First-principles data

| Crystal | Symmetry | System | Functional | Remark | Surface energy σ [J/m²] |
|---|---|---|---|---|---|
| Ac3O4 | P-31m | (11-21) surface | r²SCAN | - | 0.82 |
| RbFe(CO₃)(SeO₃) | R3, rhombohedral | (112̄6) facet | r2SCAN+U+rVV10 | - | 0.52 |
| HfRe(331) | Fd3̄m, cubic | - | PBEsol | - | 2.45 |
| TlScTe₂(0001) | R3̄m, rhombohedral | - | r2SCAN+rVV10 | - | 0.34 |
| InPO₄(101̄1) | P3₁21, trigonal | - | r²SCAN | perhaps lowered by a distortion | 0.76 |
| Co6AlGe | P4/mmm | (112) surface | r²SCAN | - | 1.96 |
| Tl₃NbS₄(110) | I4̄3m, cubic | - | r2SCAN+rVV10 | may be polar | 0.67 |
| Na₃NiAg₂Sn₃(101̄1) | P6̄2m, hexagonal | non-spin-polarized | r²SCAN | - | 0.56 |
| NiPtP₆(001) | C2/m, monoclinic | - | r²SCAN | - | 0.81 |
| In₂WN₄(43̄1̄1) | R3̄, rhombohedral | - | r²SCAN | - | 1.46 |
| Ta₂Ru₄SnGe(102) | I4₁/amd, tetragonal | - | r²SCAN | - | 1.60 |
| Tl₃Sb₃O₁₁(112̄0) | R3̄, rhombohedral | - | r²SCAN | may be polar | 0.87 |
| ScHfGe | I4/mmm | (001) surface | r²SCAN | - | 1.03 |
| rock salt LaSb(100) | Fm3̄m, cubic | - | r2SCAN+rVV10 | - | 0.68 |
| CuZr₂S₄(111) | Fd3̄m, cubic | - | r²SCAN | - | 0.77 |
| NaBa₂Ca₂B₃N₆(130) | C2/m, monoclinic | - | r²SCAN | - | 0.87 |